DFT results

Sc2O2BrCl (space group Pmm2) was studied in r2SCAN+rVV10, where its in-plane electron effective mass equals 1.2 m₀, its electron effective mass for density of states calculations equals 3.8 m₀, its N_C (300 K) equals 1.8e+20 cm⁻³, its spacing of the two lowest CBs equals 0.15 eV, its m_h equals 1.7 m₀ and its hole mass m_h along the layers equals 1.1 m₀. Within r2SCAN+rVV10, Na2Se·5H2O (space group Cmcm) is found to have an in-plane electron effective mass of 0.38 m₀, an electron effective mass for density of states calculations of 0.40 m₀, a N_C (300 K) of 6.3e+18 cm⁻³, a spacing of the two lowest CBs of 1.56 eV, a m_h of 4.7 m₀ and a hole mass m_h along the layers of 3.3 m₀.